Q: What does DFT (r2SCAN) give for TbMn4Si2 in P42/mnm (remark: 4f moments left out)?
A: The magnetic moment is 0.00 μB per atom.

Q: What does PBE0 give for Na2Sc(CO3)(PO4) in P21/m?
A: The electronic permittivity is 2.36, the lowest optical vibration at Γ is 39 cm⁻¹ and the highest vibration at Γ, with the longitudinal shift is 1749 cm⁻¹.

Q: What does r²SCAN, for the best-conducting or the mean polarisation give for BaCaAg in P21/c?
A: The energy of the lowest plasmon for the best-conducting or the mean polarisation is 4.21 eV.

Task: estimate the DFT (r2SCAN) result for TiNb5 in C2/m (spin-orbit: if heavy).
Answer: resistivity at 300 K of a square wire 8 nm wide in r2SCAN, with any correction for spin-orbit coupling 63.0 μΩ cm

Q: What does r²SCAN+rVV10 give for the (021) facet of Y3AlSe6 in Cmc21?
A: The surface energy is 0.67 J/m².

Q: What does r²SCAN+U give for yttrium francisite (YCu3O2(SeO3)2Cl)?
A: The volume is 13.9 Å³ per atom.

Q: What does HSEsol give for Tl2SeBr4Cl2 in I4/mmm?
A: The volume is 28.8 Å³ per atom.

Q: What does hybrid DFT (HSE06) give for Mg2NF in I41/amd?
A: The lattice thermal conductivity along a at 300 K by the Boltzmann equation in HSE06 is 16.67 W/(m K), the lattice thermal conductivity along b at 300 K by the Boltzmann equation in HSE06 is 16.67 W/(m K), the lattice thermal conductivity along c at 300 K by the Boltzmann equation in HSE06 is 12.00 W/(m K), the free path beyond which half of the heat is carried at 300 K by the Boltzmann equation in HSE06 is 74.0 nm, the mean lattice thermal conductivity with one isotope of each element at 300 K by the Boltzmann equation in HSE06 is 15.41 W/(m K) and the share of the heat-carrying phonons' scattering that is by four-phonon collisions at 300 K by the Boltzmann equation in HSE06 is 15.8 %.

Q: What does hybrid DFT (HSE06) give for Ag2ZnSiTe4 in I-4 (carriers: electrons)?
A: The least vertical distance from the electrons' band to the next, near its edge, in HSE06, up to 5 eV is 0.84 eV.

Task: estimate the an optimally tuned hybrid (PBE-based) result for yttrium borate in Cmcm.
Answer: tuned share of exact exchange at short range 32.1 % and spread of the Wannier function that it's tuned on 1.21 Å²

Task: estimate the DFT (r2SCAN) result for Al5C3N in P63/mmc.
Answer: density 3.09 g/cm³, energy above competing phases 46 meV/atom and cohesive energy 5.56 eV/atom
In the lab, Al5C3N (P63mc) shows a density of 3.039 g/cm³ (X-ray density, X-ray diffraction).

Task: estimate the r²SCAN+rVV10 result for BaSbTe3 in P212121.
Answer: bulk modulus 28 GPa

Task: estimate the HSE06+D3 result for ordered Cd0.5Zn0.5Se0.5S0.5 in R3m.
Answer: volume 23.2 Å³ per atom

Task: estimate the DFT (r2SCAN) result for Mg2GeSiN4 in Pmn21.
Answer: volume 11.1 Å³ per atom

Task: estimate the DFT (r2SCAN) result for Ca4InGe4 in C2/c.
Answer: bulk modulus 51 GPa

Q: What does r²SCAN+rVV10 give for Ta3Pd2 in R-3m?
A: The magnetic moment is 0.00 μB per atom.